With r2SCAN, we obtain for Re on Al's site in alpha-Al2O3 (space group R-3c) (in its lowest form at each charge) (remark: the supercell may bias an open shell's anisotropy; not checked against measurements) a dE_f/dε for biaxial strain in the (001) plane, tension positive, q = 0 of -222 meV/%, a lowest slope of formation energy vs. tensile strain among defect orientations, uniaxial stress along [100], charge 0 of -86 meV/% and a strain derivative of the defect formation energy for uniaxial stress along [100] (tensile strain positive), charge state 0, maximum over defect orientations of -68 meV/%.
With PBEsol, we obtain for the band of the Si-O stretch of OH bonded to Si (the lower in wavenumber of 2 such; 2 modes per cell) at the reacting site after the step O-H* + Mo(NMe2)4 → O-Mo(NMe2)3* + HNMe2 on α-cristobalite SiO2(101) surface with 4.9 single silanol groups per nm² (computational cell 1.6 nm² in area) (remark: not checked against measurements; the product may have lower forms) an infrared intensity per cell for polarization perpendicular to the surface of 67 km/mol.
Calculations on hydrogen loss from adsorbed SiH3CH3 (SiH3CH3* → SiH2CH3* + H*) on the Si-terminated C54-TiSi2(111) slab carrying 10.3 preadsorbed CH3/nm² (slab area 1.36 × 10⁻¹⁴ cm² per cell) with rev-vdW-DF2 (remark: this method missed its lab check on clean surfaces' barriers; the surface itself rearranges; the layer rearranges into a lower form than its reference; the layer has a lower arrangement that the search missed; the barrier may be too high, as the path starts above the reactants' lowest state; counts from the reactant's rearranged layer; may include a further rebuilding of the surface) yield an activation energy from the adsorbed reactant of 2.26 eV.
Calculations on the vacancy–nitrogen complex (V(Ga)–N(As)) in zinc-blende GaAs (space group F-43m, cubic) (charge -1, C3v symmetry, local vibrational mode: the 2nd highest of 2) with r2SCAN (remark: the ground state's spin is unsure; the cell may be too small) yield a KE(defect N)/KE(mode) of 0.54, a mode KE fraction on one Ga at 1.93 Å from defect N (max. of 3 values) of 0.13, a 2nd largest fractional contribution to the mode kinetic energy among the 3 Ga neighbours 1.93 Å away from the N of the defect of 0.13, a squared amplitude of the normalised mass-weighted eigenvector on a Ga atom 1.93 Å from the defect N, 3rd largest of 3 such values of 0.13 and an angle of the mode eigenvector to a ⟨111⟩ axis at the defect's nitrogen atom of 0 degrees.
With LAK on r²SCAN geometries, we obtain for an O atom (bonded to 3 Ga; 3.80 Å from the defect) at an O vacancy (charge +2; the missing O was bonded to 2 Ga and 1 Zn; nearest metals Ga at 2.1 Å, Ga at 2.5 Å, Zn at 2.6 Å, Ga at 2.9 Å and Ga at 3.3 Å) in amorphous Ga-Zn oxide (Ga:Zn = 5:1) (remark: such values missed their lab check; a learned potential made the glass; includes a lasting rearrangement of the glass) a ¹⁷O quadrupole coupling constant (C_Q) of 4.90 MHz.
Calculations on selenium-site bismuth in monoclinic As2Se3 (space group C2/m, monoclinic) (4i Wyckoff site, 3 As neighbours, mean distance 2.58 Å) with DD-RSH-CAM (remark: spin-orbit coupling matters here, and is left out; a charge may not be stable; this method missed its lab check) yield an E(+/3+) - E_VBM of 0.13 eV and an E_CBM - E(+/3+) of 0.81 eV.
With r²SCAN + one-dimensional multiphonon theory with HSE06 coupling, we obtain for the zinc–beryllium complex (Zn(Ga)–Be(Ga)) in α-GaN (total magnetic moment 1 μB for q = -1 and 0 μB for q = -2) (remark: the pair isn't bound at some charges; from an extrapolated curve; other routes probably dominate; near or past the s-wave limit, so it only shows fast capture; such values missed their lab check badly, and real capture can be far faster) a direct multiphonon-emission cross section for valence-band hole capture at 300 K, q = -2 of 3.5e-14 cm².
Calculations on the reaction Al(CH3CH(CH2)CH3)2Cl* → Al(CH3CH(CH2)CH3)Cl* + CH3CH(CH2)CH3* on Al/Cu-terminated θ-CuAl2(101) with rev-vdW-DF2 (remark: this method puts whole depositions too far uphill) yield a reaction energy at infinite separation of the adsorbed species of -0.02 eV.
Calculations on the hafnium–hafnium complex (Hf(Al)–Hf(Al)) in wurtzite AlN (charge +1, spin 1/2, about Cs symmetry, nucleus: Hf with 4 N at 2.03 to 2.08 Å, part of the defect and with the most spin, mean of 2 alike) with DD-PBE0 on HSE06 geometries yield a Voronoi atomic spin population ρ of 0.274 electrons.
Calculations on Be on Ti's site in Ti5Si3 (space group P63/mcm) (the lowest of the inequivalent sites, rich limits set by the pure elements or spontaneous vacancies, ignoring other compounds) with PBEsol on r²SCAN geometries (remark: not checked against measurements) yield a Be impurity formation energy in the Ti-rich limit, referenced to bulk Be of 1.75 eV and a Be impurity formation energy in the Si-rich limit, referenced to bulk Be of 0.41 eV.
With harmonic transition-state theory on r²SCAN+rVV10//rev-vdW-DF2, we obtain for the reaction Rh(CH2CHCH2)(CO)2* → Rh(CH2CHCH)(CO)2* + H* on Si-terminated MnP-type RhSi(011) (axes b < a < c) precovered with 3.8 CH2CHCH2 per nm² (1.58 nm² cell) (remark: the same calculation in rev-vdW-DF2 missed its lab check on clean surfaces' barriers; the layer has a lower arrangement that the search missed; the barrier may be far too high, as the path may not begin at the reactant's lowest pose; the barrier may be too low, as DFT didn't follow the whole path; may be too fast, as any rise to the separated fragments isn't counted) a log10(k_f/s⁻¹) at 200 °C of 0.7, a log10(k_f/s⁻¹) at 300 °C of 3.1 and a log10(k_f/s⁻¹) at 400 °C of 4.9.
Calculations on boron-site yttrium in zinc-blende BP (space group F-43m, cubic) (uncharged defect, yttrium relaxed away from the ideal site) with r²SCAN + T-matrix (remark: not checked against measurements) yield a frequency of the lowest phonon-scattering resonance, sharp or broad, determined from scattering phase shifts of 2.6 THz.